{"formula": "TiAgZn", "sg": "P4/nmm", "xc": "DFT-r2SCAN", "interband ε2 (0.5 eV)": 75, "interband ε2 (0.75 eV)": 57, "interband ε2 (1 eV)": 57, "interband ε2 (1.25 eV)": 44, "interband ε2 (1.5 eV)": 34, "interband ε2 (2 eV)": 22}
{"formula": "ordered Cu7In0.5Ga0.5", "sg": "P4/mmm", "xc": "DFT-r2SCAN", "interband ε2 (0.5 eV)": 84, "interband ε2 (0.75 eV)": 30, "interband ε2 (1 eV)": 14, "interband ε2 (1.25 eV)": 7.0, "interband ε2 (1.5 eV)": 4.1, "interband ε2 (2 eV)": 4.8}